First-principles data

Q: What does r²SCAN + SOC give for TiCrPd6 in P4/mmm?
A: The magnetocrystalline anisotropy constant is 0.069 MJ/m³ and the E_MCA is 0.051 meV per magnetic atom.